Computed values

- tetragonal Ru2TiMg2 (I4/mmm, tetragonal): r2SCAN (remark: the magnetic order is undecided) largest site-resolved magnetic moment 0.21 μ_B, magnetic polarization J 0.06 T, magnitude of the spin polarisation P at the Fermi energy 33 %, energy change from FM to the most stable non-FM ordering 2 meV per magnetic atom
- rhombohedral PtNiBa2O6 (R-3m, rhombohedral): r2SCAN+U ΔH_f -1.8 eV atom⁻¹
- tetragonal MgSc6HfAs8O32(100) surface (I-42m, tetragonal): r2SCAN E_surf 1.0 J m⁻²
- rhombohedral AlZn (R-3m, rhombohedral): r2SCAN mean atomic volume 15 Å3/atom
- NaZr2PS2 (P-3m1): r2SCAN ΔH_f -1.7 eV atom⁻¹
- hexagonal Ta3CsSe6 (P-62m, hexagonal): r2SCAN E_surf for the lowest-energy termination of the most easily formed face 0.15 J m⁻², electron work function for the energetically most favorable surface orientation and termination 5.48 eV
- monoclinic CuSO3F (C2/m, monoclinic): r2SCAN mean atomic volume 14 Å3/atom
- Ag2Nb3O7F3 (P21): r2SCAN+rVV10 mean atomic volume 12 Å3/atom